Task: estimate the r²SCAN result for La<sub>5</sub>AgSn<sub>3</sub> (#193).
Answer: PDOS(E<sub>F</sub>) of lanthanum 5d orbitals per eV per atom of La 0.73, PDOS(E<sub>F</sub>) of lanthanum 4f orbitals per eV per atom of La 0.058, PDOS(E<sub>F</sub>) of silver 4d orbitals per eV per atom of Ag 0.015, PDOS(E<sub>F</sub>) of tin 5s orbitals per eV per atom of Sn 0.008 and PDOS(E<sub>F</sub>) of tin 5p orbitals per eV per atom of Sn 0.12

Task: estimate the r²SCAN result for VPd5Cu2 (Pbam).
Answer: PDOS(E<sub>F</sub>) of vanadium 3d orbitals per eV per atom of V 1.83, PDOS(E<sub>F</sub>) of palladium 4d orbitals per eV per atom of Pd 0.34 and PDOS(E<sub>F</sub>) of copper 3d orbitals per eV per atom of Cu 0.13

Task: estimate the r²SCAN result for Sc<sub>3</sub>Mg<sub>4</sub>In (#71).
Answer: PDOS(E<sub>F</sub>) of scandium 3d orbitals per eV per atom of Sc 1.08, PDOS(E<sub>F</sub>) of indium 5s orbitals per eV per atom of In 0.007 and PDOS(E<sub>F</sub>) of indium 5p orbitals per eV per atom of In 0.21

Q: What does r²SCAN give for VNi6Ir (Amm2)?
A: The PDOS(E<sub>F</sub>) of vanadium 3d orbitals per eV per atom of V is 0.73, the PDOS(E<sub>F</sub>) of nickel 3d orbitals per eV per atom of Ni is 0.97 and the PDOS(E<sub>F</sub>) of iridium 5d orbitals per eV per atom of Ir is 0.45.

Q: What does r²SCAN give for NiPt (#12)?
A: The PDOS(E<sub>F</sub>) of nickel 3d orbitals per eV per atom of Ni is 1.21 and the PDOS(E<sub>F</sub>) of platinum 5d orbitals per eV per atom of Pt is 0.58.

Q: What does r²SCAN give for Sc<sub>6</sub>CN<sub>2</sub>S<sub>3</sub> (#12)?
A: The PDOS(E<sub>F</sub>) of scandium 3d orbitals per eV per atom of Sc is 0.51, the PDOS(E<sub>F</sub>) of carbon 2p orbitals per eV per atom of C is 0.060, the PDOS(E<sub>F</sub>) of nitrogen 2p orbitals per eV per atom of N is 0.042 and the PDOS(E<sub>F</sub>) of sulfur 3p orbitals per eV per atom of S is 0.058.

Task: estimate the r²SCAN+rVV10 result for Li<sub>3</sub>Ba<sub>6</sub>I<sub>14</sub> (#143).
Answer: PDOS(E<sub>F</sub>) of barium 5d orbitals per eV per atom of Ba 0.68 and PDOS(E<sub>F</sub>) of iodine 5p orbitals per eV per atom of I 0.016

Task: estimate the r²SCAN result for SrZn<sub>11</sub>Al (#12).
Answer: PDOS(E<sub>F</sub>) of strontium 4d orbitals per eV per atom of Sr 0.53, PDOS(E<sub>F</sub>) of zinc 3d orbitals per eV per atom of Zn 0.006 and PDOS(E<sub>F</sub>) of aluminum 3p orbitals per eV per atom of Al 0.25

Task: estimate the r²SCAN result for Sc<sub>5</sub>MgNi<sub>4</sub> (#123).
Answer: PDOS(E<sub>F</sub>) of scandium 3d orbitals per eV per atom of Sc 0.61 and PDOS(E<sub>F</sub>) of nickel 3d orbitals per eV per atom of Ni 0.47

Task: estimate the r²SCAN result for Nb4V2Mo3 (P-3m1).
Answer: PDOS(E<sub>F</sub>) of niobium 4d orbitals per eV per atom of Nb 0.69, PDOS(E<sub>F</sub>) of vanadium 3d orbitals per eV per atom of V 1.24 and PDOS(E<sub>F</sub>) of molybdenum 4d orbitals per eV per atom of Mo 0.52

Q: What does r²SCAN give for MgTi<sub>4</sub>GaN<sub>2</sub> (#187)?
A: The PDOS(E<sub>F</sub>) of titanium 3d orbitals per eV per atom of Ti is 0.93, the PDOS(E<sub>F</sub>) of gallium 4s orbitals per eV per atom of Ga is 0.014, the PDOS(E<sub>F</sub>) of gallium 4p orbitals per eV per atom of Ga is 0.12 and the PDOS(E<sub>F</sub>) of nitrogen 2p orbitals per eV per atom of N is 0.039.

Task: estimate the r²SCAN result for AuGa (#63).
Answer: PDOS(E<sub>F</sub>) of gold 5d orbitals per eV per atom of Au 0.074, PDOS(E<sub>F</sub>) of gallium 4s orbitals per eV per atom of Ga 0.093 and PDOS(E<sub>F</sub>) of gallium 4p orbitals per eV per atom of Ga 0.35